Relaxed structures from a DFT study of Be on Ga's site next to Ge on Ga's site in Ga2O3 (C2/m); at a 4-fold site of Ga

They can include metastable forms, forms that only their symmetry keeps from distorting, and reference structures, such as a clean host or a free molecule. Many lattices were held, and may come from another functional. Learned potentials proposed many of the starting structures, and made any amorphous part.

A supercell with the defect (1 Be, 30 Ga, 1 Ge and 48 O atoms, charge +1, net moment 1 μB), relaxed in r2SCAN:
80
Lattice="-7.5171 -1.5199 5.6388 -6.1283 7.5996 -0.0022 -4.7395 -7.5996 -5.6432" pbc="T T T"
O -8.841 -3.036 -5.284
Ga -6.955 -6.086 -4.605
Ga -6.945 -3.07 -4.635
O -5.053 -6.065 -4.274
O -11.174 -1.518 -4.262
Ga -4.067 -4.542 -3.99
Ga -10.17 -3.031 -3.971
Ga -10.203 0.01 -3.986
O -7.319 -7.594 -3.424
O -7.31 -4.546 -3.441
O -7.289 -1.5 -3.373
O -9.686 -6.084 -2.188
O -9.69 -3.028 -2.2
O -3.599 -1.499 -2.205
O -9.684 0.012 -2.227
O -9.717 3.074 -2.221
Ga -6.831 -4.53 -1.672
Ga -12.966 -3.046 -1.674
Ge -6.815 -1.42 -1.673
Ga -12.953 0.032 -1.653
Ga -6.805 4.442 -1.65
Be -6.818 1.513 -1.47
O -11.966 -4.569 -1.366
O -5.884 -2.921 -1.407
O -11.982 -1.512 -1.366
O -5.934 0.079 -1.392
O -11.946 1.557 -1.375
O -5.905 2.845 -1.389
Ga -10.052 -4.552 -1.053
Ga -10.072 -1.505 -1.064
Ga -9.988 1.536 -1.066
Ga -10.068 -7.602 -1.032
Ga -3.898 -3.019 -1.041
Ga -3.945 0.01 -1.04
O -8.156 -4.544 -0.352
O -8.106 -1.502 -0.441
O -2.04 -0.016 -0.353
O -8.088 1.517 -0.409
O -8.155 4.553 -0.356
O -14.3 -3.045 -0.333
O -14.284 0.012 -0.306
O -4.108 -1.518 0.347
O -10.191 -0.012 0.332
O -10.222 3.046 0.325
O -10.205 -6.098 0.387
O -10.195 -3.02 0.351
O -16.324 -1.492 0.407
O -4.098 1.506 0.351
Ga -14.438 -1.522 1.018
Ga -8.298 0.045 1.017
Ga -14.445 1.549 1.038
Ga -8.309 3.03 1.005
Ga -8.339 6.081 1.05
Ga -8.317 -3.059 1.073
O -12.565 -4.535 1.367
O -6.405 -3.052 1.356
O -12.557 -1.508 1.385
O -6.402 -0.009 1.381
O -12.547 1.499 1.377
O -6.407 3.043 1.375
Ga -11.542 -3.03 1.648
Ga -5.418 -1.532 1.691
Ga -11.519 -0.004 1.658
Ga -5.422 1.518 1.674
Ga -11.537 3.025 1.654
O -8.685 -4.575 2.217
O -8.656 -1.513 2.163
O -8.694 1.531 2.188
O -8.707 4.549 2.197
O -14.727 0.008 2.395
O -11.048 -0.026 3.429
O -11.12 3.004 3.443
O -11.08 6.063 3.469
Ga -8.231 -1.561 3.962
Ga -8.228 1.502 3.968
O -7.233 -0.027 4.265
O -13.366 4.503 4.26
Ga -11.494 1.473 4.577
Ga -11.463 4.532 4.596
O -9.57 1.513 5.276

A supercell with the defect (1 Be, 30 Ga, 1 Ge and 48 O atoms, charge +1, net moment 1 μB), relaxed in HSE06:
80
Lattice="-7.5171 -1.5199 5.6388 -6.1283 7.5996 -0.0022 -4.7395 -7.5996 -5.6432" pbc="T T T"
O -8.835 -3.032 -5.275
Ga -6.948 -6.088 -4.604
Ga -6.944 -3.078 -4.638
O -5.043 -6.065 -4.278
O -11.163 -1.516 -4.268
Ga -4.07 -4.541 -3.99
Ga -10.173 -3.031 -3.976
Ga -10.202 0.01 -3.987
O -7.289 -7.594 -3.424
O -7.288 -4.547 -3.44
O -7.269 -1.495 -3.374
O -9.708 -6.085 -2.186
O -9.716 -3.023 -2.201
O -3.624 -1.499 -2.207
O -9.712 0.019 -2.224
O -9.743 3.076 -2.219
Ga -6.824 -4.52 -1.675
Ga -12.954 -3.045 -1.679
Ge -6.815 -1.41 -1.675
Ga -12.942 0.035 -1.656
Ga -6.798 4.429 -1.65
O -11.974 -4.57 -1.358
O -5.895 -2.909 -1.405
O -11.987 -1.511 -1.36
O -5.938 0.082 -1.384
Be -6.79 1.519 -1.408
O -11.958 1.564 -1.366
O -5.9 2.852 -1.367
Ga -10.061 -4.548 -1.062
Ga -10.074 -1.5 -1.065
Ga -9.994 1.541 -1.064
Ga -10.075 -7.605 -1.038
Ga -3.897 -3.017 -1.04
Ga -3.941 0.01 -1.04
O -8.108 -1.493 -0.456
O -8.159 -4.538 -0.367
O -14.3 -3.051 -0.351
O -2.038 -0.019 -0.362
O -8.088 1.52 -0.403
O -8.157 4.549 -0.366
O -14.283 0.01 -0.32
O -10.19 -0.012 0.345
O -10.222 3.043 0.337
O -10.201 -6.1 0.397
O -10.195 -3.019 0.363
O -16.322 -1.493 0.41
O -4.103 -1.519 0.355
O -4.092 1.501 0.363
Ga -14.433 -1.548 0.979
Ga -8.295 0.046 1.026
Ga -14.436 1.57 1
Ga -8.303 3.032 1.013
Ga -8.331 6.081 1.048
Ga -8.319 -3.059 1.083
O -12.562 -4.536 1.363
O -6.404 -3.055 1.35
O -12.562 -1.507 1.385
O -6.397 -0.008 1.38
O -12.551 1.492 1.381
O -6.403 3.043 1.395
Ga -11.553 -3.029 1.646
Ga -5.425 -1.534 1.683
Ga -11.525 -0.008 1.659
Ga -5.424 1.519 1.674
Ga -11.548 3.02 1.651
O -8.659 -4.583 2.214
O -8.633 -1.515 2.167
O -8.674 1.53 2.194
O -8.683 4.553 2.197
O -14.712 -0.006 2.382
O -11.066 -0.03 3.427
O -11.142 2.998 3.438
O -11.109 6.059 3.463
Ga -8.221 -1.564 3.966
Ga -8.226 1.502 3.972
O -7.241 -0.027 4.269
O -13.374 4.497 4.259
Ga -11.505 1.468 4.574
Ga -11.473 4.523 4.584
O -9.573 1.512 5.269

A supercell with the defect (1 Be, 30 Ga, 1 Ge and 48 O atoms, charge +1, net moment 1 μB), relaxed in PBEsol:
80
Lattice="-7.5171 -1.5199 5.6388 -6.1283 7.5996 -0.0022 -4.7395 -7.5996 -5.6432" pbc="T T T"
O -8.838 -3.044 -5.28
Ga -6.946 -6.083 -4.602
Ga -6.937 -3.057 -4.629
O -5.044 -6.067 -4.281
O -11.169 -1.518 -4.27
Ga -4.06 -4.545 -3.99
Ga -10.167 -3.028 -3.966
Ga -10.194 0.01 -3.988
O -7.316 -7.592 -3.422
O -7.306 -4.545 -3.438
O -7.305 -1.505 -3.367
O -9.683 -6.081 -2.201
O -9.689 -3.037 -2.199
O -3.595 -1.498 -2.203
O -9.701 -0.005 -2.223
O -9.728 3.079 -2.218
Ga -6.842 -4.535 -1.659
Ga -12.977 -3.049 -1.66
Ge -6.814 -1.422 -1.666
Ga -12.956 0.032 -1.643
Be -6.84 1.508 -1.613
Ga -6.801 4.458 -1.64
O -11.962 -4.567 -1.375
O -5.886 -2.929 -1.399
O -11.988 -1.516 -1.37
O -5.932 0.079 -1.398
O -11.946 1.556 -1.373
O -5.905 2.858 -1.365
Ga -10.083 -1.514 -1.059
Ga -9.983 1.531 -1.074
Ga -10.054 -7.6 -1.033
Ga -10.045 -4.562 -1.038
Ga -3.905 -3.016 -1.042
Ga -3.952 0.011 -1.043
O -8.114 -1.503 -0.434
O -2.039 -0.012 -0.357
O -8.095 1.518 -0.429
O -8.156 4.558 -0.354
O -8.159 -4.547 -0.337
O -14.301 -3.043 -0.319
O -14.291 0.015 -0.313
O -10.196 -0.013 0.336
O -4.093 1.507 0.349
O -10.222 3.054 0.327
O -10.211 -6.088 0.377
O -10.196 -3.021 0.354
O -16.332 -1.506 0.39
O -4.106 -1.515 0.351
Ga -8.298 0.042 1
Ga -8.315 3.023 0.986
Ga -8.317 -3.073 1.076
Ga -14.46 -1.465 1.101
Ga -14.462 1.489 1.124
Ga -8.337 6.082 1.054
O -6.399 3.044 1.33
O -12.559 -4.538 1.369
O -6.406 -3.049 1.361
O -12.548 -1.513 1.365
O -6.402 -0.01 1.373
O -12.537 1.515 1.373
Ga -11.546 -3.028 1.65
Ga -5.422 -1.531 1.69
Ga -11.537 0 1.654
Ga -5.422 1.513 1.663
Ga -11.537 3.031 1.656
O -8.698 -4.576 2.235
O -8.659 -1.515 2.162
O -8.685 1.529 2.184
O -8.698 4.541 2.198
O -14.749 0.003 2.376
O -11.055 -0.017 3.428
O -11.11 3.014 3.446
O -11.063 6.067 3.461
Ga -8.224 -1.557 3.96
Ga -8.217 1.504 3.967
O -7.225 -0.026 4.261
O -13.357 4.511 4.263
Ga -11.483 1.486 4.585
Ga -11.447 4.546 4.61
O -9.562 1.512 5.274

A supercell with the defect (1 Be, 30 Ga, 1 Ge and 48 O atoms, charge +1, net moment 1 μB), relaxed in RPBE:
80
Lattice="-7.5171 -1.5199 5.6388 -6.1283 7.5996 -0.0022 -4.7395 -7.5996 -5.6432" pbc="T T T"
O -8.851 -3.046 -5.293
Ga -6.959 -6.084 -4.594
Ga -6.948 -3.058 -4.62
O -5.056 -6.068 -4.267
O -11.181 -1.522 -4.254
Ga -4.06 -4.545 -3.992
Ga -10.163 -3.03 -3.962
Ga -10.197 0.008 -3.99
O -7.368 -7.592 -3.413
O -7.354 -4.545 -3.43
O -7.345 -1.507 -3.357
O -9.634 -6.081 -2.204
O -9.639 -3.038 -2.205
O -3.545 -1.495 -2.212
O -9.649 -0.007 -2.236
O -9.675 3.079 -2.231
Ga -6.846 -4.535 -1.66
Ga -12.988 -3.05 -1.665
Ge -6.817 -1.42 -1.666
Ga -12.963 0.033 -1.644
Be -6.844 1.505 -1.6
Ga -6.803 4.452 -1.643
O -11.957 -4.569 -1.391
O -5.877 -2.925 -1.412
O -11.983 -1.518 -1.385
O -5.931 0.086 -1.407
O -11.935 1.556 -1.388
O -5.902 2.845 -1.383
Ga -3.895 -3.016 -1.054
Ga -10.075 -1.516 -1.07
Ga -3.948 0.013 -1.052
Ga -9.968 1.53 -1.088
Ga -10.046 -7.599 -1.038
Ga -10.037 -4.562 -1.045
O -8.102 -1.508 -0.42
O -8.074 1.517 -0.431
O -8.147 -4.552 -0.322
O -14.292 -3.039 -0.303
O -14.28 0.016 -0.294
O -2.032 -0.012 -0.344
O -8.146 4.56 -0.344
O -10.205 -3.022 0.34
O -4.119 -1.513 0.337
O -10.204 -0.01 0.318
O -4.105 1.508 0.338
O -10.229 3.051 0.308
O -10.219 -6.091 0.368
O -16.34 -1.505 0.384
Ga -8.304 0.042 1.004
Ga -8.322 3.023 0.991
Ga -8.324 -3.07 1.082
Ga -14.466 -1.468 1.109
Ga -14.469 1.496 1.131
Ga -8.351 6.081 1.063
O -6.409 3.043 1.349
O -12.568 -4.536 1.382
O -6.411 -3.048 1.374
O -12.553 -1.51 1.379
O -6.411 -0.01 1.391
O -12.542 1.519 1.39
Ga -11.539 -3.028 1.649
Ga -5.413 -1.53 1.697
Ga -11.527 0.003 1.655
Ga -5.417 1.514 1.669
Ga -11.524 3.034 1.657
O -8.747 -4.571 2.243
O -8.708 -1.513 2.167
O -8.737 1.528 2.184
O -8.754 4.539 2.203
O -14.781 0.004 2.401
O -11.006 -0.016 3.421
O -11.06 3.016 3.441
O -11.012 6.069 3.458
Ga -8.235 -1.56 3.957
Ga -8.226 1.501 3.96
O -7.22 -0.028 4.249
O -13.35 4.509 4.25
Ga -11.476 1.487 4.575
Ga -11.44 4.549 4.604
O -9.554 1.512 5.285
